{"compound": "diamond cubic Si", "space_group": "Fd-3m", "system": "B on Si's site next to interstitial Ni, charge 0, spin 1/2, about Cs symmetry, nucleus: B with 4 Si at 2.07 to 2.17 Å and 1 Ni at 2.10 Å, part of the defect, 2.1 Å from the atom with the most spin", "method": "HSE06", "net unpaired spin inside the atomic Voronoi polyhedron [electrons]": 0.047, "s-orbital spin population in the atom's PAW sphere [electrons]": 0.002, "local p-channel spin population (PAW-sphere projection) [electrons]": 0.026}
{"compound": "monoclinic hafnia", "system": "Se replacing O, charge -1, spin 1/2, on the O site with 3 Hf at a mean 2.08 Å, about C1 symmetry, nucleus: Se with 4 Hf at 2.45 to 2.96 Å and 3 O at 2.66 to 2.78 Å, part of the defect, 2.47 Å from the atom with the most spin", "method": "HSE06", "net unpaired spin inside the atomic Voronoi polyhedron [electrons]": 0.011, "s-orbital spin population in the atom's PAW sphere [electrons]": -0.001, "local p-channel spin population (PAW-sphere projection) [electrons]": -0.005, "d contribution to the site's PAW-sphere spin magnetisation [electrons]": 0.004}
{"compound": "4H-SiC", "space_group": "P63mc", "system": "As on Si's site next to F on C's site, 4H polytype, charge +1, spin 1/2, on the hexagonal site of Si and the quasi-cubic site of C, about C1 symmetry, nucleus: Si with 4 C at 1.88 to 1.90 Å, 3.11 Å from the atom with the most spin", "method": "HSE06", "net unpaired spin inside the atomic Voronoi polyhedron [electrons]": 0.011, "s-orbital spin population in the atom's PAW sphere [electrons]": 0.003, "local p-channel spin population (PAW-sphere projection) [electrons]": 0.006}
{"compound": "ordered Hf0.5Zr0.5O2", "space_group": "Pc", "system": "Al replacing Hf complexed with F replacing O, polar orthorhombic phase, Hf and Zr in alternate (001) planes, charge +1, spin 1/2, on the O site with 2 Hf and 1 Zr at a mean 2.11 Å, about C1 symmetry, nucleus: Hf with 7 O at 2.01 to 2.46 Å, 2.46 Å from the atom with the most spin", "method": "DD-PBE0 on HSE06 geometries", "remark": "a lower, rearranged state exists", "net unpaired spin inside the atomic Voronoi polyhedron [electrons]": -0.007}
{"compound": "rutile stannic oxide", "space_group": "P42/mnm", "system": "Ga replacing Sn complexed with Sb replacing Sn, charge +1, spin 1/2, about Cs symmetry, nucleus: Sn with 6 O at 2.00 to 2.18 Å, 2.18 Å from the atom with the most spin", "method": "PBEsol on HSE06 geometries", "net unpaired spin inside the atomic Voronoi polyhedron [electrons]": -0.005}
{"compound": "monoclinic zirconium dioxide", "space_group": "P21/c", "system": "Ta replacing Zr complexed with a H interstitial, charge -1, spin 1/2, about C1 symmetry, nucleus: Zr with 7 O at 2.07 to 2.26 Å, 3.53 Å from the atom with the most spin", "method": "PBEsol on HSE06 geometries", "net unpaired spin inside the atomic Voronoi polyhedron [electrons]": 0.024}